Computed values

Formula, Space group, Functional, Volumetric mass density [g/cc], Crystal binding energy relative to isolated atoms [eV/atom], measured
V2O5, C2/m, r2SCAN+rVV10, 3.46, 5.90, "V2O5 (Pmmn): density = 3.34 g/cm³, cohesive energy = 5.56 eV per atom"